Calculated properties

crystal; symmetry; case; method; remark; result
a-Al2O3 on a-InGa3Zn2O8; -; "Al atom (bonded to 4 O at 1.81 to 1.93 Å and 1 N at 1.84 Å; bonded to the added N; 3.4 Å into the amorphous Al2O3 from the interface) at an O vacancy with added N (charge 0; spin moment 1 μB; 5.2 Å into the amorphous Al2O3 from the interface) in a stack"; HSE06; "one small model of the interface; includes a wider rearrangement of the stack"; net charge on Al from ground-state IAO population analysis 1.26 e
cubic nickel monoaluminide; #221; silver atoms randomly occupying aluminum lattice sites, 2.8 per 100 lattice sites, or 6% of the Al sites, atoms at rest, averaged over directions; PBEsol + Kubo-Greenwood; -; "residual electrical resistivity 5.6 μΩ cm; residual electrical resistivity normalized by defect concentration 2.0 μΩ cm per % of sites"
amorphous gallium zinc oxide with an atomic Ga:Zn ratio of 2:1; -; "Ga atom (bonded to 4 O; 3.74 Å from the defect) at an O vacancy with one H 2.8 Å away (charge -1; as H on metal; the missing O was bonded to 2 Ga and 1 Zn; the metals nearest to the vacant site are Ga at 1.5 Å, Ga at 1.5 Å, Zn at 2.6 Å, Ga at 3.5 Å and Zn at 3.5 Å)"; r²SCAN; "not checked against measurements; a learned potential made the glass; metals trap two of the electrons; without the cell's charged background, about 0.2 eV higher per unit of positive charge; with the core hole its sign may differ"; "ΔE_B(Ga 1s, initial state) with respect to the pristine-film Ga average -0.31 eV; defect-induced initial-state shift in the Ga 1s binding energy of the same atom 0.03 eV"
wurtzite gallium nitride; -; As interstitial, charge +3; r²SCAN; -; "separation between arsenic and its 3rd closest neighbouring gallium atom 2.54 Å; As–Ga stretching force constant for the 3rd nearest Ga atom 8.4 eV/Å²"
a Ga dangling bond (backed by three As) near the interface of HfO2 on GaAs(110); -; 1.0 Å into the GaAs from interface 2, the lower (110) face of GaAs against HfO2, total charge 0, reaction: Ga• + HCl → Ga-Cl + H; HISS + transition-state theory with a kT/h prefactor; "one path at one site in one model; the released atom ends up bonded, not free; an end point may not be fully relaxed; not checked against measurements"; "base-10 logarithm of the zero-point-corrected forward rate in s⁻¹ at 125 °C 8.3; base-10 logarithm of the zero-point-corrected forward rate in s⁻¹ at 400 °C 10.4; common logarithm of the zero-point-corrected back-reaction rate in s⁻¹ at 125 °C -6.1; common logarithm of the zero-point-corrected back-reaction rate in s⁻¹ at 400 °C 1.9"
cubic zinc selenide; #216; substitutional As on the Se site at the Zn-core 30° Shockley partial, Burgers vector 1/6⟨112⟩, line along ⟨110⟩, glide plane (111), core structure: glide set, unreconstructed, one defect per 16.0 Å of line; r²SCAN; not checked against measurements; charge transition level ε(0/-1) in the bulk, relative to the VBM 0.28 eV
wurtzite AlN; P63mc; vanadium (V, which isn't a vacancy) on Al's site, charge +1, spin 1/2, about Cs symmetry, nucleus: Al with 4 N at 1.88 to 1.93 Å, 3.13 Å from the atom with the most spin, mean of 2 alike; DD-PBE0 on HSE06 geometries; "sensitive to the k-mesh; the isotropic part lacks core polarization"; "isotropic component of the aluminum-27 hyperfine interaction 9.85 MHz; ²⁷Al anisotropic hyperfine constant b (A∥ = a + 2b) 1.18 MHz"
α-Al2O3; R-3c; C on Al's site next to Y on Al's site, charge +2, spin 1/2, about C1 symmetry, nucleus: Y with 6 O at 2.02 to 2.38 Å, part of the defect, 4.23 Å from the atom with the most spin; HSE06; the isotropic part lacks core polarization; "smallest-magnitude principal component of A(⁸⁹Y) -2.64 MHz; intermediate-magnitude principal value of the ⁸⁹Y hyperfine tensor -2.69 MHz; ⁸⁹Y hyperfine A-tensor eigenvalue of largest magnitude -5.20 MHz"
alpha-quartz germania; -; Y-for-Ge substitution, net spin 2 μB at charge +1 and 1 μB at charge 0; r²SCAN; "it has rearranged away from the named sites; the same atoms are lower as another defect; the spin is unsure; this method missed its lab check"; "E(+/0) - E_VBM 0.35 eV; E_CBM - E(+/0) 3.87 eV"
SiH3I(a) → SiH3(a) + I(a) on the Si-terminated (110) face of Mo5Si3; -; -; harmonic transition-state theory on r2SCAN+rVV10//rev-vdW-DF2; "the same calculation in rev-vdW-DF2 missed its lab check on barriers; it probably has a faster way to split; only an estimate, as no saddle converged"; "log₁₀ of the forward rate constant k_f (s⁻¹) at 200 °C 8.2; log₁₀ of the forward rate constant k_f (s⁻¹) at 300 °C 8.9; log₁₀ of the forward rate constant k_f (s⁻¹) at 400 °C 9.4; common logarithm of the rate constant of the back reaction in s⁻¹ per site, at 300 °C and unit coverages -1.4; reactive sticking coefficient at 300 °C (log10) 0.0"
amorphous In-Zn oxide (In:Zn = 2:1); -; "In atom (with a share of the trapped electrons; neighbours O at 2.07, 2.16, 2.23 and 2.24 Å; nearest metal In at 2.91 Å; 1.88 Å from the defect) at an O vacancy with one H 2.5 Å away (charge -1; as H on metal; the missing O was bonded to 4 In; the metals nearest to the vacant site are In at 1.6 Å, In at 1.9 Å, In at 2.4 Å, In at 2.6 Å and Zn at 3.6 Å)"; r²SCAN; "a learned potential made the glass; it may ionize in a larger cell; metals trap two of the electrons, and in HSE06 such forms are almost never as stable as charge +1"; Δn_s in the atomic sphere relative to the same atom without the defect 0.09
gaseous Pd(NH2)(hfac); -; name: amido(hexafluoroacetylacetonato)palladium; ωB97X-D3(BJ); -; zero-point energy E_ZP 2.565 eV
zinc-blende SiGe; #216; Sb-for-Si substitution neighboring a P-for-Ge substitution, an ordered alloy, charge 0, atom: Ge with 3 Si at 2.37 to 2.39 Å and 1 Sb at 2.62 Å, 2.6 Å from the defect; HSE06 ΔSCF on r2SCAN geometries; "such values missed their lab check; one k-point can split like atoms by about 0.3 eV"; Ge 2p XPS chemical shift relative to the defect-free host 0.00 eV
clean Co(0001); -; "surface Co atom (bonded to 9 Co, and to C of the adsorbate; level with the adsorbate-free surface's top heavy atom; one of 8 alike) beside the adsorbed product of the step AlMe* → Al* + Me* (earlier: AlMe3 monomer dissociates at its bond to Me, then the fragment gives Me to the face), coverage 1.19 per nm²"; r2SCAN+rVV10; the product may have lower forms; "shortest Co-Co bond distance 2.42 Å; longest Co-Co bond distance 2.51 Å; Co–C bond length to the adsorbate 2.18 Å"
elementary step Si3H8* → SiH3SiH2SiH2* + H* on the Si termination of TaSi2(10-12) at 7.9 nm⁻² Br precoverage; -; 1.53 nm² cell; rev-vdW-DF2; "not checked against measurements; the surface itself rearranges; an adsorbed state may be short-lived; it may split as it lands; the layer rearranges into a higher form than its reference, and a lower one may exist; the layer has a lower arrangement that the search missed; may include a further rebuilding of the surface"; Δ_rE for separately adsorbed species 0.01 eV
cubic cobalt disilicide; #225; missing Co atom neighboring a W interstitial, in a hole beside the vacant site; PBEsol + defect scattering theory; not checked against measurements; residual resistivity per atomic percent in the dilute limit 23.3 μΩ cm per at.%